Compound, Symmetry, Method, Remark, Bulk modulus [GPa]
tetragonal Ir2PdSi2, #127, SevenNet-0 (machine-learned potential), -, 246
trigonal Ba3Fe2SnO9, #164, DFT-PBEsol, -, 154
V5CrC4, Cm, PET-OMat-S (machine-learned potential), -, 264
monoclinic Zr4Ta2Si5, #12, MACE-MPA-0 (machine-learned potential), -, 99
orthorhombic Cu2SnS2Se, #36, PET-OMAD-S (machine-learned potential), -, 70
YMn3Al4O12, Im-3, DFT-HSE06, not the ground state, 233
orthorhombic Mg2CdZn2Se5, #44, DFT-PBEsol, -, 55
trigonal Mg2Pd3Sb, #164, PET-MAD-S 1.6 (machine-learned potential), -, 98
orthorhombic Ir3Zn, #44, PET-OMat-S (machine-learned potential), -, 271
tetragonal Pu2SeS, #123, DFT-r2SCAN, doubtful, 59
triclinic CuC4NH3I, #2, MACE-MPA-0+D3(BJ) (machine-learned potential), -, 19
rhombohedral GaAl3P3Bi, #160, DFT-PBEsol, -, 71